Computed values

gas-phase oxidative addition of HCl to Co(CO)<sub>3</sub> to form CoHCl(CO)<sub>3</sub> | transition-state theory with Eckart tunneling on PBE0-D3(BJ)//ωB97X-D3(BJ) (remark: the same calculation in ωB97M-V missed its lab check on rates; overstated, as the saddle lies below the reactants; may be far slower at low pressure) | log10 of the rate constant in cm³ molecule⁻¹ s⁻¹ (100 °C, high-pressure limit) -10.9 | log10 of the rate constant in cm³ molecule⁻¹ s⁻¹ (200 °C, high-pressure limit) -11.1 | log10 of the rate constant in cm³ molecule⁻¹ s⁻¹ (300 °C, high-pressure limit) -11.2 | log10 of the rate constant in cm³ molecule⁻¹ s⁻¹ (400 °C, high-pressure limit) -11.2
M-phase (P21/c) ZrO<sub>2</sub> (010) film with 6 layers of metal ions and vacuum on both sides, 4 H<sub>2</sub>O adsorbed on each surface per 27 Å² cell | r2SCAN+rVV10 (remark: not checked against measurements; some molecules are loosely bound and turn easily; sensitive to the arrangement of H; the k-mesh can miss a band edge) | ionisation energy (mean of both faces) 6.93 eV | electron affinity (mean of both faces) 2.65 eV | calculated band gap (counting any surface states) 4.29 eV
amorphous InGaZnO<sub>4</sub> (a-InGaZnO<sub>4</sub>), Ga atom (bonded to 4 O; 2.39 Å from the defect) at interstitial H (charge -1; as a hydroxyl; nearest metals Ga at 2.3 Å, Ga at 2.4 Å, Ga at 2.7 Å, Zn at 2.7 Å and Zn at 2.7 Å) | r²SCAN (remark: such values missed their lab check; a learned potential made the glass; the structure isn't a minimum in HSE06; it may ionize in a larger cell; metals trap two of the electrons, and in HSE06 such forms are almost never as stable as charge +1; includes a lasting rearrangement of the glass) | quadrupole coupling C_Q of ⁷¹Ga -14.5 MHz | field-gradient asymmetry η 0.56
P42/mnm phase of SnO<sub>2</sub> containing 1.1×10²¹ lead atoms per cm³ in place of 4.17% of its tin atoms, neutral dopants in a periodic supercell, undoped r2SCAN lattice parameters, without SOC | r²SCAN (remark: not checked against measurements) | band velocity relative to the undoped band's (corrected for the array's band folding, conduction band, at the level that one electron per dopant would reach) 0.96 | spectral weight kept by the unfolded band (conduction band, at the level that one electron per dopant would reach) 79 % | share of the band on Pb (conduction band, at the level that one electron per dopant would reach) 15 % | share of the band on the replaced atom before doping (conduction band, at the level that one electron per dopant would reach) 2.2 %